First-principles data

monoclinic InGaTeSe [P2/m] by PBE => mean Te–neighbor distance (6 nearest neighbors) 2.986 angstrom, mean Se–neighbor distance (6 nearest neighbors) 2.986 angstrom
monoclinic InGaTe$_2$ [P2/m] by PBE => mean Te–neighbor distance (6 nearest neighbors) 3.059 angstrom
monoclinic Cd$_6$S$_4$TeSe [Cm] by r2SCAN => mean Te–neighbor distance (6 nearest neighbors) 2.940 angstrom, mean Se–neighbor distance (6 nearest neighbors) 2.858 angstrom